Zr-alloyed SrTiO3 perovskite with 1 Zr on the Ti sublattice per 4 formula units (fully strained epitaxial (110) film on SrRuO3, P1 phase) was studied in r2SCAN+rVV10 (remark: not checked against measurements; for one orientation of the dopants), where its average bond length at the Sr sites equals 2.711 Å, its length of the shortest bond to any strontium atom equals 2.520 Å, its effective number of nearest neighbors around Sr equals 10.4, its largest deviation of Sr from its ideal lattice site equals 0.11 Å, its average bond length at the Zr sites equals 2.058 Å and its length of the shortest bond to any zirconium atom equals 2.036 Å.

Within scalar-relativistic CCSD(T), a pair of neutral Kr and Sr atoms in vacuum (ΔE = E_pair − ΣE_atom, lowest electronic state identified) (remark: not checked against measurements) is found to have an interaction potential at an internuclear distance of 1.5 Å of 36.81 eV, an interaction potential at an internuclear distance of 1.6 Å of 26.70 eV, an interaction potential at an internuclear distance of 1.8 Å of 14.11 eV, an interaction potential at an internuclear distance of 2 Å of 7.430 eV, an interaction potential at an internuclear distance of 2.2 Å of 3.910 eV and an interaction potential at an internuclear distance of 2.4 Å of 2.087 eV.